Simulation summary

formula & space group & theory & result \\
\hline
Ni₉Sn₂Te & P4/mmm, tetragonal & r2SCAN & imaginary dielectric function ε2 (interband only) at 3 eV 9.1; imaginary dielectric function ε2 (interband only) at 5 eV 8.7 \\
C₁₀H₁₃ClN₂O₄ & P2₁, monoclinic & HSE06 & theoretical energy band gap 3.6 eV \\